First-principles data

formula, space group, functional, result
monoclinic PdPtBi6, No. 12, r2SCAN+rVV10, Bi 6p orbital occupancy per atom 3.1; centre of gravity of the occupied Bi 6p states with respect to the Fermi energy -2.99 eV
monoclinic Rb2UBr4Cl2, No. 12, r2SCAN+U, ΔE_hull 6 meV atom⁻¹; crystal density 4.20 g/cm³
monoclinic ordered CaW0.5Mo0.5O3, No. 14, r2SCAN+U, electron effective mass along the b axis 1.3 m0; electron effective mass along a 1.7 m0; electron effective mass perpendicular to the ab plane 7.6 m0
orthorhombic V2IrPd, No. 59, DFT (r2SCAN), ρλ along the worst axis 22.3 ×10⁻¹⁶ Ω m²
V2H, I41/amd, DFT (r2SCAN), V 3d orbital occupancy per atom 4.0; centre of gravity of the occupied V 3d states with respect to the Fermi energy -1.51 eV; H 1s orbital occupancy per atom 1.2; centre of gravity of the occupied H 1s states with respect to the Fermi energy -7.20 eV
LaNi2SbAs, P4/nmm, DFT (r2SCAN), crystal density 8.04 g/cm³
Mn2AsO6, P42/mnm, r2SCAN+U, As quadrupolar coupling magnitude 38.9 MHz; highest As NQR frequency 20.4 MHz
full-Heusler Co2MnSn, -, DFT (r2SCAN), interband ε_2 at 3 eV 23; interband ε_2 at 5 eV 7.6
monoclinic LiAc2NpS6, No. 14, DFT (r2SCAN), electric field gradient V_zz at Li 0.077 ×10²¹ V/m²; electric field gradient asymmetry η at the lithium nucleus 0.67; Li quadrupolar coupling magnitude 0.075 MHz; highest Li NQR frequency 0.040 MHz; electric field gradient V_zz at Ac -12.9 ×10²¹ V/m²; electric field gradient asymmetry η at the actinium nucleus 0.52
monoclinic K2BiPuSe4, No. 10, r2SCAN+rVV10, depth of the opposite-spin VBM below the overall VBM 1.03 eV; spin splitting between the conduction band edges 0.37 eV
orthorhombic AgZn, No. 65, DFT (r2SCAN), unscreened Drude plasma frequency ħω_p 9.26 eV; lowest bare plasma energy over all polarisations 8.98 eV; lowest plasmon frequency 10.20 eV; Q_LSP (−ε′/ε″) at 633 nm 1.4; total solar absorptance of an opaque surface 18 %; daylight transmittance of a 10 nm film 33 %
hexagonal Zr3Ni2Zn3, No. 189, DFT (r2SCAN), ρλ along the worst axis 18.2 ×10⁻¹⁶ Ω m²
triclinic Ni2Mn3Ti(PO4)6, No. 1, r2SCAN+U, magnetization 0.19 T
monoclinic SrPt2SnSb, No. 11, DFT (r2SCAN), unscreened Drude plasma frequency ħω_p 4.74 eV; lowest bare plasma energy over all polarisations 3.98 eV; lowest plasmon frequency 12.78 eV; Q_LSP (−ε′/ε″) at 633 nm 0.42; total solar absorptance of an opaque surface 41 %; daylight transmittance of a 10 nm film 38 %
monoclinic Y5Ru2O12, No. 12, DFT (r2SCAN), average Bader charge of Y 2.25 e; average Bader charge of Ru 1.90 e; average Bader charge of O -1.25 e
orthorhombic MgSb2H2F14, No. 62, DFT (r2SCAN), electric field gradient V_zz at Mg -0.52 ×10²¹ V/m²; electric field gradient asymmetry η at the magnesium nucleus 0.57; Mg quadrupolar coupling magnitude 2.51 MHz; highest Mg NQR frequency 0.712 MHz; electric field gradient V_zz at H 3.30 ×10²¹ V/m²; electric field gradient asymmetry η at the hydrogen nucleus 0.01